We ran PBEsol+D3(BJ) on MgCdS2 (P-4m2) and found that its compression modulus is 63 GPa.
We ran HSE on the MoPd$_{2}$Au$_{2}$ (10-10) surface (No. 164) (9.7-Å-thick slab) and found that its density of states N(E) averaged over approximately E$_{F}$ ± 0.2 eV is 0.416 states/eV per atom.
When the neutral Va$_{Pb}$ defect (next to 6 Se) in Pb$_{4}$SSe$_{2}$Te (No. 160) (cell size N$_{atoms}$ = 32) is calculated with DFT-LDA, the calculated width of the largest electronic gap close to E$_{F}$ is 0.393 eV and the calculated E$_{gap}$ (HOMO-LUMO) is 0.000 eV.
When the Bi$_{S}$ defect in orthorhombic silicon disulfide (sublattice concentration 1/32) is calculated with HSE06+D3, the calculated width of the largest electronic gap close to E$_{F}$ is 1.671 eV, the calculated E$_{gap}$ (HOMO-LUMO) is 1.671 eV, the total magnetic moment per cell is 1 μ_B and the maximum site-projected spin moment is 0.419 μ_B.
When the CoPt$_{3}$Cu$_{3}$ (11-20) surface (No. 160) (6.6-Å-thick slab) is calculated with GGA-PBEsol, the electron work function is 4.90 eV.
We ran r2SCAN+SOC on a neutral Al vacancy (next to 10 Mg) in BaMg9Al3 (P-1) (26-atom cell, from the pure elements) (remark: doubtful: it includes the strain energy of another functional's geometry) and found that its formation energy E$_{f}$ is 0.88 eV.
We ran optPBE-vdW on the YPd$_{2}$Ga (110) surface (No. 62) (7.6-Å-thick slab) (remark: doubtful: it includes the strain energy of another functional's geometry) and found that its γ$_{surf}$ is 1.28 J/m2.
We ran HSE on Pd$_{2}$AgSn (No. 123) and found that its density of states N(E) averaged over approximately E$_{F}$ ± 0.4 eV is 0.408 states/eV per atom.
We ran rev-vdW-DF2 on the Ga$_{Zn}$ defect (site 4 of 4) in HgZnSe$_{2}$ (No. 156) (sublattice concentration 1/12) (remark: doubtful: it includes the strain energy of another functional's geometry) and found that its substitutional energy is 0.83 eV.
We ran rVV10 on the Sb$_{Bi}$ defect in GeBiTe$_{3}$ (No. 162) (sublattice concentration 1/6) and found that its substitutional energy is 0.32 eV.
We ran r²SCAN on the Sc$_{2}$AuGa$_{3}$ (11-20) surface (No. 156) (10.8-Å-thick slab) and found that its density of states N(E) averaged over approximately E$_{F}$ ± 0.2 eV is 0.514 states/eV per atom.
When the NaAgC$_{2}$ (110) surface (No. 123) (15.8-Å-thick slab) is calculated with HSE, the calculated minimum direct band gap is 2.999 eV.
We ran r2SCAN+rVV10 on Ge substituting for Al in C11b Cr2Al (I4/mmm) (1 in 9) and found that its substitutional energy is 0.20 eV.
When Mg$_{12}$AuIn$_{3}$ (No. 123) is calculated with HSE, the density of states N(E) averaged over approximately E$_{F}$ ± 0.4 eV is 0.377 states/eV per atom.
We ran revTPSS on the neutral Hf$_{Sn}$ defect in HfZrSn$_{2}$S$_{8}$ (No. 12) (vs. pure elements, 24 atoms/cell) (remark: doubtful: it includes the strain energy of another functional's geometry) and found that its formation energy E$_{f}$ is -3.60 eV.
We ran r2SCAN+D4 on the neutral Va$_{In}$ defect (site 4 of 4) in In$_{2}$GaP$_{2}$As (No. 8) (cell size N$_{atoms}$ = 36) (remark: doubtful: the moment doesn't fit the electron count, so bands are partly filled on this k-mesh) and found that its total magnetic moment per cell is 0.626 μ_B and its maximum site-projected spin moment is 0.409 μ_B.
We ran vdW-DF3-opt1 on the SrPdCuAsSb (100) surface (No. 129) (9.0-Å-thick slab) and found that its calculated VBM–CBM gap is 0.00 eV.
We ran mTASK on the neutral Va$_{N}$ defect in HgC$_{4}$N$_{2}$H$_{4}$Br$_{2}$ (No. 12) (cell size N$_{atoms}$ = 26) and found that its total magnetic moment per cell is 1 μ_B and its maximum site-projected spin moment is 0.298 μ_B.
When the Zn$_{4}$S$_{3}$Te (11-20) surface (No. 160) (7.8-Å-thick slab) is calculated with r²SCAN, the γ$_{surf}$ is 0.34 J/m2.
We ran GGA-PBEsol on the TiZnBi (001) surface (No. 139) (13.7-Å-thick slab) and found that its electron work function is 4.17 eV.
We ran GGA-PBEsol on a two-dimensional crystal of TaMoSe$_{3}$Te and found that its electron affinity (EA) is 5.07 eV.
We ran TM on Ta$_{4}$IrC$_{2}$ (No. 11) and found that its density of states N(E) averaged over approximately E$_{F}$ ± 0.4 eV is 0.481 states/eV per atom.
When the (11-20) surface of Pb3SnS3Se (R3m) (6.3 Å film) is calculated with HSE (remark: doubtful: the cell's symmetry or starting geometry may have kept it from a lower structure), the calculated VBM–CBM gap is 0.98 eV.
We ran PET-MAD-S 1.6 (machine-learned potential) on the MgAuZn$_{2}$ (100) surface (No. 119) (10.1-Å-thick slab) and found that its γ$_{surf}$ is 1.00 J/m2.